## As vacancy close to the interface between Al$_2$O$_3$ and the cation-terminated (001) surface of In$_{0.5}$Ga$_{0.5}$As, IF 1, upper cation-terminated (001) In$_{0.5}$Ga$_{0.5}$As face against Al$_2$O$_3$, depth 4.9 Å in In$_{0.5}$Ga$_{0.5}$As, NN: 2 Ga, 2 In
HISS results
remark: one site in one model; one charge is only metastable; includes a wider rearrangement of the stack; not converged with the cell's size; the same calculation in HSE06 missed its lab check
transition level above valence band of In0.5Ga0.5As (+3/+1): -0.10 eV
transition level above valence band of In0.5Ga0.5As (+2/+1): -0.40 eV
transition level above valence band of In0.5Ga0.5As (+1/0): 1.07 eV
transition level above valence band of In0.5Ga0.5As (0/-1): 1.02 eV